At the CCSD(T)//ωB97X-D3(BJ) level, the reaction W(NH2)(g) → W(g) + NH2(g) (remark: not checked against measurements; includes a large, rough spin-orbit shift; a ground state's spin is unsure) shows a BDE at 0 K of 3.81 eV.
According to r²SCAN-D4//ωB97X-D3(BJ), the reaction SbCl5(g) + e⁻ → SbCl4⁺(g) + Cl⁻(g) + e⁻ (remark: not checked against measurements) has a 0 K thermochemical threshold energy of 7.11 eV.
At the HSE06 on r²SCAN geometries level, a Ga atom (bonded to 4 O; 2.21 Å from the defect) at interstitial H (charge -1; as H on metal; nearest metals Zn at 1.7 Å, Zn at 1.8 Å, Ga at 2.2 Å, Zn at 2.9 Å and Zn at 3.1 Å) in amorphous mixed oxide of indium, gallium and zinc in the atomic proportions 1:1:2 (remark: such values missed their lab check; a learned potential made the glass; usually not the lowest form at this charge; includes a lasting rearrangement of the glass; the sign means little, as η is near 1) shows a C_Q(⁷¹Ga) of -23.2 MHz.
According to r2SCAN, a Ga atom (bonded to 4 O; 2.47 Å from the defect) at an O vacancy holding two H (charge +2; as one H on metal and a hydroxyl; the missing O was bonded to 1 In, 1 Ga and 1 Zn; nearest metals Zn at 1.9 Å, Ga at 2.0 Å, In at 2.5 Å, Ga at 2.7 Å and Ga at 3.1 Å) in amorphous InGaZnO4 (remark: not checked against measurements; a learned potential made the glass; without the cell's charged background, about 0.2 eV higher per unit of positive charge; with the core hole its sign may differ) has an initial-state gallium 1s core-electron binding energy minus its mean value in the film without defects of 0.27 eV and a ΔEB(Ga 1s, initial state) with respect to the same site in the defect-free cell of 0.20 eV.
According to r²SCAN+rVV10//rev-vdW-DF2, the sublimation 1/3 Sn3(Me)6S3(s) → SnC2H6S(g) (crystallizing as discrete molecules in P43212, with Z = 4 for the primitive cell) (remark: the same calculation in rev-vdW-DF2 missed its lab check on differences between like compounds) has a magnitude of the static lattice energy (vibrations neglected) of 224.3 kJ mol⁻¹ and a heat of sublimation at 298 K (approximated as static energy − 2RT) of 219.4 kJ mol⁻¹.
According to PBEsol (partly with r²SCAN force constants) + T-matrix and Boltzmann transport, vanadium substituting for In in c-indium(III) oxide (indium site of C2 point symmetry, charge q = +2, scattering from mobile carriers omitted, [defect] = 1 × 10²⁶ m⁻³) (remark: the same calculation in r2SCAN missed its lab check on dopants that give free carriers) has a lattice thermal conductivity κL at 300 K in the mass-only approximation for defect scattering of 12.4 W/mK.
According to r²SCAN+rVV10, an F atom (bonded to C; one of 3 alike) of intact adsorbed CF3COOH on bare Cu(111) (coverage 1.14 per nm²) has a bond distance R(F–C) of 1.34 Å and a height relative to the topmost heavy atom of the surface before adsorption of 5.1 Å.
According to RPBE on rescaled rev-vdW-DF2 geometries, one Ru atom filling a single Al vacancy 2.1 Å beneath the Al/Co-terminated (110) facet of CoAl (remark: the same calculation in rev-vdW-DF2 missed its lab check on pure metals; magnetic, but relaxed without spin) has an energy to replace one aluminum atom with ruthenium using the elemental solids as reservoirs of 2.10 eV.
According to CCSD(T)//ωB97X-D3(BJ), the gas-phase dissociative electron attachment e⁻ + Ti(OMe)2 → Ti(OMe)⁻ + OCH3 (remark: not checked against measurements) has a 0 K thermochemical threshold energy of 4.39 eV.
At the rev-vdW-DF2//r²SCAN+rVV10 level, Si2H6 adsorbed on a-Si2N2O surface with 1.7 NH2 nm⁻², 3.4 OH nm⁻² and 3.4 NH nm⁻² (simulation cell cross-section 1.18 nm²) (remark: not checked against measurements; one patch of a glass that a learned potential made; the slab has a lower form) shows a ΔE_ads for the molecularly adsorbed state (negative = stable) of -0.42 eV.
According to harmonic transition-state theory on r²SCAN+rVV10//rev-vdW-DF2, the reaction CH2NCH2* → CH2NCH* + H* on Ni-terminated δ-Ni2Si(100) (axes b < a < c) (remark: the same calculation in rev-vdW-DF2 missed its lab check on barriers) has a log10 of the forward rate coefficient in s⁻¹ at 200 °C of 6.1, a log10 of the forward rate coefficient in s⁻¹ at 300 °C of 7.4, a log10 of the forward rate coefficient in s⁻¹ at 400 °C of 8.3 and a common logarithm of the rate constant of the back reaction in s⁻¹ per site, at 300 °C and unit coverages of 9.0.
According to r²SCAN + transition-state theory with a kT/h prefactor, near-interfacial V_O in an amorphous SiO2/InGaZnO4 bilayer, both layers amorphous (0.3 Å into the amorphous SiO2 from interface 1, total charge +1, reaction: H in the O vacancy → the vacancy + H on a nearby anion) (remark: one path at one site in one model; may include a change elsewhere in the stack; not checked against measurements) has a lg(kf/s⁻¹), ZPE-corrected, at 125 °C of -9.8, a lg(kf/s⁻¹), ZPE-corrected, at 400 °C of -0.3, a log10 of the ZPE-corrected reverse rate constant in s⁻¹ at 125 °C of -2.5 and a log10 of the ZPE-corrected reverse rate constant in s⁻¹ at 400 °C of 4.1.
At the harmonic transition-state theory on RPBE//rev-vdW-DF2 level, the reaction HCl* + O* → OH* + Cl* on Co/Si-terminated CoSi(100) (remark: no saddle, as the path falls straight to the products) shows a log10(kf/s⁻¹) at 200 °C, per site at unit coverages of 11.5, a log10(kf/s⁻¹) at 300 °C, per site at unit coverages of 11.5, a log10(kf/s⁻¹) at 400 °C, per site at unit coverages of 11.6 and a common logarithm of the rate constant of the back reaction in s⁻¹ per site, at 300 °C and unit coverages of 1.8.
According to ωB97M(2)//PBE0-D3(BJ), the gas-phase reaction SnMe3(OH) → SnMe3 + OH (remark: not checked against measurements) has a ΔH_diss(298 K) of the bond of 405.3 kJ mol⁻¹.
According to LAK on r²SCAN geometries, an O atom (bonded to 4 In; 3.82 Å from the defect) at an O vacancy (charge +2; the missing O was bonded to 3 In; nearest metals In at 2.2 Å, In at 2.2 Å, In at 2.8 Å, In at 3.3 Å and In at 3.6 Å) in amorphous In-Zn-O with In:Zn = 2:1 (remark: such values missed their lab check; a learned potential made the glass; includes a lasting rearrangement of the glass) has a ¹⁷O C_Q of 2.66 MHz.
At the PBEsol on r²SCAN geometries level, interstitial Bi in amorphous Ti42C17N41 (starting positions at the largest voids, after relaxation, mean over sites) (remark: the same calculation in r2SCAN missed its lab check; a learned potential made the glass; the glass settled further at some sites; single hops understate the barrier to diffusion) shows a single-hop diffusion barrier, easiest hop of 1.90 eV and a solution energy at the transition state of the lowest-barrier hop (bulk Bi reference) of 3.00 eV.
According to r²SCAN+rVV10, one Rh atom on free-standing pristine monolayer 1H-WS2 (remark: this method missed its lab check) has an E_bind at the most favourable binding site, free-atom reference, positive when bound of 2.67 eV, a transition-state energy relative to the isolated atom, for passage through the sheet of 2.00 eV, a formation energy at the most stable site, referenced to bulk Rh of 3.11 eV and a relative energy of the pass-through transition state (zero: Rh atom in its bulk) of 7.79 eV.
At the ωB97M-V/C-PCM//B3LYP-D4 level, CH3C(O)OOH + SiH3(GeH3) → CH3COOH + SiH3(OGeH3) (in water) (un-ionized molecules at 1 M in pure water, without explicit solvation) (remark: checked against only a few measurements) shows a free energy of reaction ΔGr (T = 25 °C) of -425.8 kJ mol⁻¹.
According to RPBE on rescaled rev-vdW-DF2 geometries, Al in place of one Ni atom 0.5 Å below the Ni/Si-terminated NiSi(111) surface (axes b < a < c) (remark: the same calculation in rev-vdW-DF2 missed its lab check on pure metals) has a ΔE for host + Al(s) → host with Al replacing one Ni + Ni(s, ferromagnetic) of 0.39 eV and a segregation energy relative to the equivalent site 4.0 Å below the surface (negative if this site is favored) of -1.40 eV.
At the rev-vdW-DF2 with spin-orbit coupling level, the SnSe2/Ga2Se3 heterobilayer with polar α-In2Se3-type Ga2Se3 (1×1 on 1×1 supercell, polar layer strained to match, on reversing its polarization from pointing away from SnSe2 to pointing toward it) (remark: not checked against measurements; rough, as the gap is nearly or fully closed) shows a change in the SnSe2 conduction band edge measured from the polar layer's conduction band edge of -1.120 eV and a change in the atom-averaged electrostatic potential difference V(SnSe2) − V(polar layer) of 0.795 V.
At the r2SCAN level, the hcp Re(0001)–bcc W(110) contact (stacking from bottom to top, 15:14 coincidence cell, strain ≤ 0.7%, close-packed rows rotated by 11° from one crystal to the next) (remark: an idealized interface) shows a d_interlayer (bottom Re/top W) of 2.19 Å and a smallest nearest-neighbour Re–W separation between the lower rhenium and upper tungsten crystals of 2.60 Å.
According to PBEsol on HSE06 geometries, a pair made of C substituting for Si and As substituting for Si in quartz (silica) (space group P3221, No. 154) (charge 0, spin 1/2, about C1 symmetry, nucleus: Si with 4 O at 1.61 to 1.62 Å, 3.18 Å from the atom with the most spin) (remark: this charge is never the stable one; the isotropic part lacks core polarization) has a ²⁹Si isotropic hyperfine coupling constant of -5.20 MHz and an A_dip(²⁹Si) (A∥ = A_iso + 2A_dip) of -1.89 MHz.
At the HSE06-D3(BJ)//r²SCAN+rVV10 level, the reaction AsH3(g) → AsH2* + H* (dissociative adsorption; AsH2 goes to the Si adatom and H to the Si rest atom) at an adatom and the nearest rest atom (bare Si and bare Si) on clean Si(111)-2×2 adatom surface (periodic surface cell, 1.54 nm²) (remark: r2SCAN+rVV10 missed its lab check on barriers) shows an activation energy with respect to the adsorbed reactant of 0.03 eV, a transition-state energy relative to the separated reactants of -0.43 eV and an energy barrier of the reverse step of 1.85 eV.
At the ωB97M-V//ωB97X-D3(BJ) level, the gas-phase dissociative ionization e⁻ + SiH2(NHtBu)2 → SiH2(NHtBu)⁺ + NHtBu + 2 e⁻ (remark: not checked against measurements) shows a 0 K thermochemical threshold energy of 10.47 eV.
At the r²SCAN+rVV10 level, the reaction SiMe2(NMe2)2 → SiMe2(NMe2)* + NMe2* (SiMe2(NMe2)2 = bis(dimethylamino)dimethylsilane) on amorphous WO3 slab with a surface OH density of 4.1 per nm², modeling the native oxide on tungsten (simulation cell cross-section 1.46 nm²) (remark: one patch of a glass that a learned potential made) shows a final-state (FS) bond length of the new Si–O bond of 1.65 Å and a final-state (FS) bond length of the new N–W bond of 1.98 Å.
At the r²SCAN+rVV10//rev-vdW-DF2 level, Ti(NH)F adsorbed on N/Ti-terminated TiN(100) (remark: the same calculation in rev-vdW-DF2 missed its lab check) shows a formation energy relative to Ti(s), HF(g), NH3(g) and H2(g) of -2.64 eV.
According to rev-vdW-DF2, the surface reaction CH2NC_ads → CHNC_ads + H_ads on single-crystal Ru(0001) (remark: not checked against measurements) has a ΔrE for separately adsorbed species of -0.12 eV.
According to r²SCAN-D4//ωB97X-D3(BJ), gaseous CI2 (name: diiodomethylene) has an electronic energy of the triplet state with respect to the singlet state of 0.17 eV.
According to r²SCAN+rVV10, w-Al0.67Sc0.33N:(Zn,O) with Zn substituting 2.08% of cations and O substituting 2.08% of anions (fully relaxed Al31Sc16ZnN47O supercell, one special quasi-random structure) has an effective CN of N of 3.8, a mean bond length of nitrogen atoms of 1.946 Å, an effective CN of O of 3.9 and a mean bond length of oxygen atoms of 1.989 Å.
At the HSE06 level, an O atom (bonded to 4 Al at 1.80 to 2.25 Å; 4.6 Å from the defect's centre; 1.3 Å into the amorphous Al2O3 from the interface) at an O vacancy (charge 0; 0.5 Å into the amorphous SiO2 from the interface) in a stack of amorphous SiO2 capped with amorphous Al2O3 (remark: one small model of the interface) shows a ground-state IAO charge of O of -0.88 e.
According to optB88-vdW//PBE0-D3(BJ), the gas-phase reaction SiI4 → SiI2 + I2 (remark: not checked against measurements) has a ΔrH(298 K) of 240.8 kJ mol⁻¹.
According to LAK on r²SCAN geometries, an In atom (with a share of the trapped electrons; neighbours O at 2.19, 2.29, 2.36 and 2.45 Å; nearest metal Zn at 2.55 Å; 2.69 Å from the defect) at interstitial H (charge -1; as a hydroxyl; nearest metals Zn at 2.5 Å, In at 2.7 Å, Ga at 2.7 Å, Ga at 2.9 Å and Ga at 3.0 Å) in amorphous mixed oxide of indium, gallium and zinc in the atomic proportions 2:1:2 (remark: such values missed their lab check, which had only other elements; a learned potential made the glass; it may ionize in a larger cell; metals trap two of the electrons, and in HSE06 such forms are almost never as stable as charge +1; includes a lasting rearrangement of the glass) has a ¹¹⁵In C_Q of -302 MHz and an electric field gradient asymmetry parameter of 0.35.